DFT results

When a neutral Sb-on-Te antisite defect (site 1 of 2) in Y6Si2SbTe3 [P-1] (36-atom simulation cell, with respect to the elemental phases) is calculated with r2SCAN meta-GGA, the E_form is 0.67 eV.